bare Cu(100), ordered monolayer of the phosphonic acid C4H11O3P (R-PO(OH)2 → RPO3H* + ½ H2, R = butyl), 5.26 molecules per nm², 2 per cell by r2SCAN+rVV10 on rev-vdW-DF2 geometries (remark: not checked against measurements) -> bare-substrate work function 4.66 eV